compound, space group, functional, mean atomic volume [A^3/atom]
Mg2NaAlSe4, I-42m, PBE0, 26.4